DFT results

formula  space group  system  observed  method  result
monoclinic CdMnS2  Cm  uniaxial strain ∥ [010]: -1.6%  -  GGA-PBEsol  lattice parameter a 6.876 Å; b lattice parameter 3.946 Å; lattice constant c 6.560 Å; crystal density 4.319 g/cm^3; mean nearest-neighbour (NN) spacing 2.389 Å; minimum first-shell distance around S 2.353 Å
orthorhombic MnSe  Cmc21  uniaxial strain ∥ [010]: +1%  unstrained MnSe (Fm-3m): density 5.45 g/cm³  GGA-PBEsol  lattice parameter a 4.042 Å; b lattice parameter 6.890 Å; lattice constant c 6.656 Å; crystal density 4.798 g/cm^3; mean nearest-neighbour (NN) spacing 2.462 Å; minimum first-shell distance around Se 2.462 Å
monoclinic ZrSnS4  P2/m  uniaxial strain ∥ [001]: -1%  -  PBE+D3(BJ)  lattice parameter a 5.753 Å; b lattice parameter 3.648 Å; lattice constant c 6.347 Å; crystal density 4.218 g/cm^3; mean nearest-neighbour (NN) spacing 2.558 Å; minimum first-shell distance around S 2.555 Å
monoclinic Ge3Si13  Cm  uniaxial strain ∥ [100]: +1%  -  GGA-PBE  lattice parameter a 25.88 Å; b lattice parameter 3.900 Å; lattice constant c 6.755 Å; crystal density 2.851 g/cm^3; mean nearest-neighbour (NN) spacing 2.386 Å; minimum first-shell distance around Si 2.364 Å